Mo in place of one Ti atom 4.2 Å below the Si-terminated C49-TiSi2(021) surface, axes a < c < b | RPBE on rescaled rev-vdW-DF2 geometries (remark: the same calculation in rev-vdW-DF2 missed its lab check on pure metals; the real surface would probably be partly covered by its own adatoms) | energy to replace one titanium atom with molybdenum using the elemental solids as reservoirs: 0.85 eV | segregation energy relative to the equivalent site 4.5 Å below the surface (negative if this site is favored): -0.09 eV
Ag in place of one Si atom 2.1 Å below the Sc-terminated ScSi(010) surface, axes c < a < b | BEEF-vdW on rescaled rev-vdW-DF2 geometries (remark: the same calculation in rev-vdW-DF2 missed its lab check on pure metals) | energy to replace one silicon atom with silver using the elemental solids as reservoirs: 1.78 eV | segregation energy relative to the equivalent site 5.4 Å below the surface (negative if this site is favored): -0.20 eV
Pd in place of one Ni atom 0.2 Å below the Al/Ni-terminated NiAl(110) surface | BEEF-vdW on rescaled rev-vdW-DF2 geometries (remark: the same calculation in rev-vdW-DF2 missed its lab check on pure metals) | substitution energy ΔE_sub (Pd source: solid Pd, Ni sink: bulk ferromagnetic Ni): -0.64 eV | segregation energy relative to the equivalent site 4.2 Å below the surface (negative if this site is favored): -0.54 eV
substitutional Mg replacing one Si atom at a depth of 4.5 Å beneath the Si-terminated hexagonal MoSi2(10-11) surface | BEEF-vdW on rescaled rev-vdW-DF2 geometries (remark: the same calculation in rev-vdW-DF2 missed its lab check on pure metals) | energy to replace one silicon atom with magnesium using the elemental solids as reservoirs: 1.37 eV
B in place of one Ni atom 4.0 Å below the ferromagnetic Ni(111) surface | BEEF-vdW on rescaled rev-vdW-DF2 geometries (remark: the same calculation in rev-vdW-DF2 missed its lab check on pure metals) | B_Ni defect formation energy with chemical potentials from gas-phase BH3 minus 3/2 H2 for B and the ferromagnetic elemental solid for Ni: -0.06 eV
Ir in place of one Rh atom in the top plane of the Rh(111) surface | r²SCAN+rVV10 on rescaled rev-vdW-DF2 geometries (remark: the same calculation in rev-vdW-DF2 missed its lab check on pure metals; the slab may have a lower magnetic state) | energy to replace one rhodium atom with iridium using the elemental solids as reservoirs: 0.03 eV | segregation energy relative to the equivalent site 4.3 Å below the surface (negative if this site is favored): 0.11 eV
sulfur replacing one silicon atom in the outermost layer of the (210) surface of TiSi terminated by silicon and titanium, axes b < c < a | BEEF-vdW on rescaled rev-vdW-DF2 geometries (remark: the same calculation in rev-vdW-DF2 missed its lab check on pure metals) | substitution energy of S for Si (S referenced to gas-phase H2S minus H2, Si to solid Si): -1.40 eV | segregation energy relative to the equivalent site 5.0 Å below the surface (negative if this site is favored): -1.79 eV
Sc_Si in NiSi(010) (Ni/Si-terminated, site depth 3.3 Å), axes b < a < c | BEEF-vdW on rescaled rev-vdW-DF2 geometries (remark: the same calculation in rev-vdW-DF2 missed its lab check on pure metals) | energy to replace one silicon atom with scandium using the elemental solids as reservoirs: -0.06 eV | segregation energy relative to the equivalent site 5.0 Å below the surface (negative if this site is favored): -0.34 eV